Calculations on Re solute in orthorhombic molybdenum mononitride (MoN) (space group Pnma, No. 62) (chemical potentials bounded by the elemental phases or spontaneous vacancy formation, competing compounds not considered) with RPBE on r2SCAN geometries (remark: not checked against measurements; the perfect host can distort, which makes this less sure; this route is in doubt) yield a Mo-rich equilibrium activation enthalpy of interstitial diffusion, with its most stable site as the zero of energy of 9.66 eV and a N-rich equilibrium activation enthalpy of interstitial diffusion, with its most stable site as the zero of energy of 10.10 eV. Calculations on Fe solute in orthorhombic iridium monosilicide (IrSi) (space group Pnma, No. 62) (chemical potentials bounded by the elemental phases or spontaneous vacancy formation, competing compounds not considered) with PBEsol on r2SCAN geometries (remark: not checked against measurements) yield an Ir-rich equilibrium activation enthalpy of interstitial diffusion, with its most stable site as the zero of energy of 2.64 eV and a Si-rich equilibrium activation enthalpy of interstitial diffusion, with its most stable site as the zero of energy of 4.10 eV. With r2SCAN, we obtain for Mg solute in hexagonal tantalum nitride (TaN) (space group P-62m, No. 189) (chemical potentials bounded by the elemental phases or spontaneous vacancy formation, competing compounds not considered) (remark: not checked against measurements; may not be converged with the cell's size; this route is in doubt) a Ta-rich equilibrium activation enthalpy of interstitial diffusion, with its most stable site as the zero of energy of 10.20 eV and a N-rich equilibrium activation enthalpy of interstitial diffusion, with its most stable site as the zero of energy of 12.90 eV. Calculations on dissolved Mn in Zr (space group P63/mmc) with r2SCAN (remark: this method missed its lab check) yield an equilibrium activation energy for diffusion by the interstitial mechanism, relative to its most stable site of 1.80 eV. Calculations on Pt solute in hexagonal vanadium nitride (VN) (space group P-6m2, No. 187) (chemical potentials bounded by the elemental phases or spontaneous vacancy formation, competing compounds not considered) with PBEsol on r2SCAN geometries (remark: not checked against measurements) yield a V-rich equilibrium activation enthalpy of interstitial diffusion, with its most stable site as the zero of energy of 9.11 eV and a N-rich equilibrium activation enthalpy of interstitial diffusion, with its most stable site as the zero of energy of 11.86 eV. Calculations on Li solute in cubic trinickel silicide (Ni<sub>3</sub>Si) (space group Pm-3m, No. 221) (chemical potentials bounded by the elemental phases or spontaneous vacancy formation, competing compounds not considered) with r2SCAN (remark: not checked against measurements) yield a Ni-rich equilibrium activation enthalpy of interstitial diffusion, with its most stable site as the zero of energy of 3.79 eV and a Si-rich equilibrium activation enthalpy of interstitial diffusion, with its most stable site as the zero of energy of 4.25 eV. With optB86b-vdW on r2SCAN geometries, we obtain for Ir solute in trigonal tantalum hemicarbide (Ta<sub>2</sub>C) (space group P-3m1, No. 164) (chemical potentials bounded by the elemental phases or spontaneous vacancy formation, competing compounds not considered) (remark: not checked against measurements) a Ta-rich equilibrium activation enthalpy of interstitial diffusion, with its most stable site as the zero of energy of 6.79 eV and a C-rich equilibrium activation enthalpy of interstitial diffusion, with its most stable site as the zero of energy of 7.79 eV. With optB86b-vdW on r2SCAN geometries, we obtain for Ta solute in trigonal diniobium nitride (Nb<sub>2</sub>N) (space group P-31m, No. 162) (chemical potentials bounded by the elemental phases or spontaneous vacancy formation, competing compounds not considered) (remark: not checked against measurements; a lower, disordered structure isn't counted; this route is in doubt) a Nb-rich equilibrium activation enthalpy of interstitial diffusion, with its most stable site as the zero of energy of 8.34 eV and a N-rich equilibrium activation enthalpy of interstitial diffusion, with its most stable site as the zero of energy of 9.91 eV. Calculations on Os solute in hexagonal zirconium diboride (ZrB<sub>2</sub>) (space group P6/mmm, No. 191) (chemical potentials bounded by the elemental phases or spontaneous vacancy formation, competing compounds not considered) with RPBE on r2SCAN geometries (remark: not checked against measurements; may not be converged with the cell's size; this route is in doubt) yield a Zr-rich equilibrium activation enthalpy of interstitial diffusion, with its most stable site as the zero of energy of 7.47 eV and a B-rich equilibrium activation enthalpy of interstitial diffusion, with its most stable site as the zero of energy of 10.26 eV. Calculations on Li solute in hexagonal hafnium diboride (HfB<sub>2</sub>) (space group P6/mmm, No. 191) (chemical potentials bounded by the elemental phases or spontaneous vacancy formation, competing compounds not considered) with r2SCAN (remark: not checked against measurements; may not be converged with the cell's size; this route is in doubt) yield a Hf-rich equilibrium activation enthalpy of interstitial diffusion, with its most stable site as the zero of energy of 4.95 eV and a B-rich equilibrium activation enthalpy of interstitial diffusion, with its most stable site as the zero of energy of 8.16 eV. With PBEsol on r2SCAN geometries, we obtain for dissolved Rh in ZrC (space group Fm-3m) (rich limits set by the pure elements or spontaneous vacancies, ignoring other compounds) (remark: not checked against measurements) a Zr-rich equilibrium activation enthalpy of interstitial diffusion, with its most stable site as the zero of energy of 4.39 eV and a C-rich equilibrium activation enthalpy of interstitial diffusion, with its most stable site as the zero of energy of 5.22 eV. With PBEsol on r2SCAN geometries, we obtain for Nb solute in hexagonal tantalum disilicide (TaSi<sub>2</sub>) (space group P6<sub>2</sub>22, No. 180) (chemical potentials bounded by the elemental phases or spontaneous vacancy formation, competing compounds not considered) (remark: not checked against measurements) a Ta-rich equilibrium activation enthalpy of interstitial diffusion, with its most stable site as the zero of energy of 6.59 eV and a Si-rich equilibrium activation enthalpy of interstitial diffusion, with its most stable site as the zero of energy of 8.34 eV. Calculations on Be solute in cubic titanium carbide (TiC) (space group Fm-3m, No. 225) (chemical potentials bounded by the elemental phases or spontaneous vacancy formation, competing compounds not considered) with RPBE on r2SCAN geometries (remark: not checked against measurements) yield a Ti-rich equilibrium activation enthalpy of interstitial diffusion, with its most stable site as the zero of energy of 2.08 eV and a C-rich equilibrium activation enthalpy of interstitial diffusion, with its most stable site as the zero of energy of 1.94 eV. Calculations on dissolved Ir in ZrN (space group Fm-3m) (rich limits set by the pure elements or spontaneous vacancies, ignoring other compounds) with r2SCAN (remark: not checked against measurements) yield a Zr-rich equilibrium activation enthalpy of interstitial diffusion, with its most stable site as the zero of energy of 6.86 eV and a N-rich equilibrium activation enthalpy of interstitial diffusion, with its most stable site as the zero of energy of 6.81 eV. With optB86b-vdW on r2SCAN geometries, we obtain for Ni solute in tetragonal Nb<sub>4</sub>N<sub>3</sub> (space group I4/mmm, No. 139) (chemical potentials bounded by the elemental phases or spontaneous vacancy formation, competing compounds not considered) (remark: not checked against measurements; this route is in doubt) a Nb-rich equilibrium activation enthalpy of interstitial diffusion, with its most stable site as the zero of energy of 3.63 eV and a N-rich equilibrium activation enthalpy of interstitial diffusion, with its most stable site as the zero of energy of 4.94 eV. With optB86b-vdW on r2SCAN geometries, we obtain for Pt solute in orthorhombic dimolybdenum carbide (Mo<sub>2</sub>C) (space group Pbcn, No. 60) (chemical potentials bounded by the elemental phases or spontaneous vacancy formation, competing compounds not considered) (remark: not checked against measurements; a lower, disordered structure isn't counted; this route is in doubt) a Mo-rich equilibrium activation enthalpy of interstitial diffusion, with its most stable site as the zero of energy of 4.62 eV and a C-rich equilibrium activation enthalpy of interstitial diffusion, with its most stable site as the zero of energy of 4.90 eV.